Task: estimate the r2SCAN result for a H interstitial defect neighboring the O self-interstitial in ordered Hf0.5Zr0.5O2 (Pc) (defect with net charge -3 in the polar orthorhombic polymorph, (001) planes occupied alternately by hafnium and zirconium) (remark: such values missed their lab check).
Answer: initial-state O 1s BE shift vs. pristine bulk (one atom, 1.2 Å from defect center) -1.05 eV, initial-state O 1s BE shift vs. pristine bulk (one atom, 2.0 Å from defect center) -0.66 eV, initial-state O 1s BE shift vs. pristine bulk (one atom, 2.1 Å from defect center) -0.45 eV, initial-state O 1s BE shift vs. pristine bulk (one atom, 2.5 Å from defect center) -0.53 eV, initial-state O 1s BE shift vs. pristine bulk (one atom, 2.7 Å from defect center) -0.49 eV and initial-state O 1s BE shift vs. pristine bulk (one atom, 2.8 Å from defect center) -0.60 eV

Task: estimate the r2SCAN result for Al on Hf's site next to Sn on Hf's site in monoclinic HfO2 (P21/c) (charge -3) (remark: such values missed their lab check).
Answer: initial-state O 1s BE shift vs. pristine bulk (one atom, 0.9 Å from defect center) -1.14 eV, initial-state O 1s BE shift vs. pristine bulk (one atom, 2.1 Å from defect center) -0.67 eV, initial-state O 1s BE shift vs. pristine bulk (one atom, 2.3 Å from defect center) -0.74 eV, initial-state O 1s BE shift vs. pristine bulk (one atom, 2.7 Å from defect center) -0.97 eV, initial-state O 1s BE shift vs. pristine bulk (one atom, 3.1 Å from defect center) -0.83 eV and initial-state ΔBE(O 1s) w.r.t. perfect crystal (one atom at r = 3.2 Å from defect center, 3rd highest value of 3 site types at this r) -0.84 eV

Task: estimate the r2SCAN result for F on O's site next to P on Si's site in alpha-quartz SiO2 (P3221) (charge 0) (remark: such values missed their lab check).
Answer: initial-state O 1s BE shift vs. pristine bulk (one atom, 3.3 Å from defect center) 0.08 eV, initial-state Si 2p BE shift vs. pristine bulk (one atom, 3.3 Å from defect center) -0.03 eV, initial-state O 1s BE shift vs. pristine bulk (one atom, 3.5 Å from defect center) -0.11 eV, initial-state O 1s BE shift vs. pristine bulk (one atom, 3.6 Å from defect center) -0.14 eV, initial-state O 1s BE shift vs. pristine bulk (one atom, 3.8 Å from defect center) -0.01 eV and initial-state O 1s BE shift vs. pristine bulk (one atom, 3.9 Å from defect center) 0.03 eV

Q: What does r2SCAN give for a substitutional Al impurity at the Ga site neighboring a substitutional Al impurity at the Ga site in InGaZnO4 (P2/m) (ordered rows of gallium and zinc, defect charge 0) (remark: such values missed their lab check)?
A: The initial-state O 1s BE shift vs. pristine bulk (one atom, 0.8 Å from defect center) is -0.45 eV, the O 1s ΔBE (initial state, defective minus perfect crystal, 2-atom average at 2.4 Å from the defect center) is -0.28 eV, the O 1s ΔBE (initial state, defective minus perfect crystal, 2-atom average at 2.5 Å from the defect center) is -0.23 eV, the O 1s ΔBE (initial state, defective minus perfect crystal, 2-atom average at 2.6 Å from the defect center) is 0.04 eV, the O 1s ΔBE (initial state, defective minus perfect crystal, 2-atom average at 3.3 Å from the defect center) is -0.23 eV and the initial-state O 1s BE shift vs. pristine bulk (one atom, 3.5 Å from defect center) is 0.09 eV.

Q: What does r2SCAN give for interstitial N in monoclinic ZrO2 (P21/c) (charge -1, on the O site with 3 Zr at 2.05 to 2.16 Å) (remark: such values missed their lab check)?
A: The initial-state O 1s BE shift vs. pristine bulk (one atom, 2.9 Å from defect center) is -0.17 eV, the initial-state O 1s BE shift vs. pristine bulk (one atom, 3.1 Å from defect center) is -0.15 eV, the initial-state O 1s BE shift vs. pristine bulk (one atom, 3.2 Å from defect center) is -0.10 eV, the initial-state O 1s BE shift vs. pristine bulk (one atom, 3.3 Å from defect center) is -0.18 eV, the initial-state O 1s BE shift vs. pristine bulk (one atom, 3.5 Å from defect center) is -0.33 eV and the initial-state O 1s BE shift vs. pristine bulk (one atom, 3.6 Å from defect center) is -0.26 eV.

Q: What does r2SCAN give for a H interstitial defect in alpha-Al2O3 (R-3c) (q = +1) (remark: such values missed their lab check)?
A: The initial-state O 1s BE shift vs. pristine bulk (one atom, 1.0 Å from defect center) is 2.40 eV, the initial-state O 1s BE shift vs. pristine bulk (one atom, 1.7 Å from defect center) is 0.79 eV, the initial-state O 1s BE shift vs. pristine bulk (one atom, 2.1 Å from defect center) is 0.48 eV, the initial-state O 1s BE shift vs. pristine bulk (one atom, 2.3 Å from defect center) is 0.43 eV, the initial-state ΔBE(O 1s) w.r.t. perfect crystal (one atom at r = 2.6 Å from defect center, 3rd highest value of 3 site types at this r) is 0.36 eV and the oxygen 1s initial-state chemical shift in binding energy, referenced to the perfect lattice, for the atom with the 2nd highest value among 3 distinct kinds lying 2.6 Å from the centre of the defect is 0.51 eV.

Task: estimate the r2SCAN result for Sb on Zn's site in wurtzite ZnO (P63mc) (charge +1) (remark: such values missed their lab check).
Answer: initial-state O 1s BE shift vs. pristine bulk (one atom, 2.0 Å from defect center) 1.42 eV, O 1s ΔBE (initial state, defective minus perfect crystal, 3-atom average at 2.1 Å from the defect center) 0.81 eV and initial-state O 1s BE shift vs. pristine bulk (one atom, 3.3 Å from defect center) 0.50 eV

Task: estimate the r2SCAN result for a substitutional In impurity at the Ga site neighboring an O-site vacancy in β-Ga2O3 (0 charge state, on the oxygen site coordinated by 3 Ga at 1.84 to 1.94 Å and the gallium site coordinated by 4 O at 1.84 to 1.87 Å) (remark: such values missed their lab check).
Answer: initial-state ΔBE(O 1s) w.r.t. perfect crystal (one atom at r = 2.5 Å from defect center, 3rd highest value of 3 site types at this r) -0.51 eV, oxygen 1s initial-state chemical shift in binding energy, referenced to the perfect lattice, for the atom with the 2nd highest value among 3 distinct kinds lying 2.5 Å from the centre of the defect -0.43 eV, O 1s binding energy shift from the defect-free crystal in the initial-state approximation, for one atom 2.5 Å from the defect centre (highest value of 3 site types at this distance) -0.31 eV, initial-state O 1s core-level binding-energy shift relative to the perfect crystal (single atom 2.8 Å from the defect center, lower value of the 2 inequivalent sites at that distance) 0.16 eV, initial-state O 1s core-level binding energy shift relative to the pristine crystal for an atom 2.8 Å from the defect center (higher value of 2 inequivalent site types at that distance) 0.34 eV and initial-state O 1s BE shift vs. pristine bulk (one atom, 3.0 Å from defect center) 0.20 eV